Simulation summary

* a-InGaZnO$_4$ (low density, 5.24 g/cc), O atom (bonded to 1 In, 1 Ga and 1 Zn; 3.10 Å from the defect) at interstitial H (charge -1; as H on metal; nearest metals Ga at 1.6 Å, In at 2.0 Å, Ga at 2.9 Å, Ga at 3.1 Å and Ga at 3.1 Å): DFT (r2SCAN) (remark: not checked against measurements; a learned potential made the glass; usually not the lowest form at this charge; without the cell's charged background, about 0.2 eV higher per unit of positive charge; with the core hole its sign may differ) O 1s binding energy shift in the initial-state approximation, relative to the O mean in the pristine film -0.10 eV, initial-state oxygen 1s core-electron binding energy minus that of the same atom without the defect 0.06 eV